Computed values

| compound | symmetry | case | method | result |
|---|---|---|---|---|
| vacancy-ordered double perovskite cesium hexachloroplatinate | Fm-3m, #225 | -0.8% uniaxial strain parallel to [110] | DFT-PBEsol | E_strained − E_unstrained 0.155 meV/atom; σ (uniaxial, tension positive) -0.148 GPa |
| C3H3BrN2S3 | P21/m, #11 | (001) biaxial strain, ε = -0.5% | HSE06+D3(BJ) | calculated min. direct gap 2.336 eV |
| V2B | I4/mcm, #140 | - | PBEsol+DMFT | largest lasting magnetic moment of any d shell in the paramagnetic regime 0.085 Bohr magnetons; maximum instantaneous local moment of a d shell 1.811 Bohr magnetons; quasiparticle mass enhancement factor m*/m_b 1.209 |
| Sr2CuGe | R3m, #160 | - | DFT-r2SCAN | ρ 3.914 g/cm3; mean NN distance 2.856 angstrom; unit-cell parameter a 4.337 angstrom; c-axis length 24.33 angstrom; ⟨d⟩ from the Cu site to its 3 NNs 2.504 angstrom |